First-principles data

vdW-DF-C09 run on InHf2C (R-3m) finished: calculated band gap = 0.00 eV [expt.: InHf2C (211 MAX phase, P63/mmc): band gap 0 eV (a metal, no gap)]